First-principles data

amorphous SiO₂ after drying, with 1.4 free OH/nm² and exposed, strained Si centers, surface O atom (bonded to H and Si, and to Hf of the adsorbate; 0.2 Å below the adsorbate-free surface's top heavy atom) beside intact adsorbed HfI4, at a coverage of 0.69/nm² by PBEsol ΔSCF on r²SCAN+rVV10 geometries (remark: its lab check passed, but had no case like this; one small patch, and a learned potential made the glass; the surface is metastable, as it has a lower form; at best metastable, as a reacted form is lower) => O 1s binding energy (referenced to the vacuum level of the adsorbate-free surface, calibrated to one measured line) 539.25 eV, O 1s relative binding energy (substrate line set to zero) 1.07 eV
hydroxylated α-Al₂O₃(0001) (15.3 bridging OH/nm²), surface O atom (bonded to 4 Al; 2.2 Å below the surface's top heavy atom; one of 21 alike) by HSE06 ΔSCF on r²SCAN+rVV10 geometries => O 1s binding energy (referenced to the vacuum level, calibrated to one measured line) 534.39 eV
hydroxylated monoclinic HfO2(-111), with 2.3 terminal OH and 2.3 bridging OH per nm², O atom (in CHO2; bonded to C, and to Hf of the surface; one of 2 alike) of reacted HCOOH (split into CHO2 (on Hf) and H (on O)), coverage 0.76 per nm² by PBEsol ΔSCF on r²SCAN+rVV10 geometries (remark: its lab check passed, but had no case like this; other products may be lower) => O 1s binding energy (referenced to the vacuum level of the adsorbate-free surface, calibrated to one measured line) 537.50 eV, O 1s relative binding energy (substrate line set to zero) 2.15 eV